Simulation summary

| Crystal | Space group | System | Theory | Remark | Result |
|---|---|---|---|---|---|
| diamond cubic Si | Fd-3m | Zn on Si's site next to interstitial Co, net spin 1 μB at charge 0 and 2 μB at charge -1 | HSE06 | the spin is unsure; such values missed their lab check | emission linewidth at 0 K for electron capture by the 0 charge state 0.13 eV |
| second saddle point on the aqueous HF2⁻ cleavage path of the Si-Si bond of SiH(SiH3)2-SiH3 (cluster model of silicon) | - | 4 further explicit waters, etchant at 1 mol/L, associative path; at this point: Si-Si breaks and 2 H transfers | B3LYP-D4/C-PCM | - | distance between the central Si and the leaving Si 3.425 angstrom; magnitude of the imaginary frequency ν‡ 1058 1/cm |